Computed values

[HSEsol] Al₂PtPd [No. 123]: calculated E_gap = 0.00 eV
[r²SCAN] La₃LuO₆ [No. 156], +3.6% uniaxial strain parallel to [0001]: strain energy E_s = 6.275 meV atom⁻¹, uniaxial tensile stress (negative in compression) = 3.654 GPa
[PBE0-1/3] MgCd₂ZnS₂O₂ [No. 6]: calculated E_gap = 3.63 eV
[HSEsol] GaPSiSe [No. 156]: calculated E_gap = 1.24 eV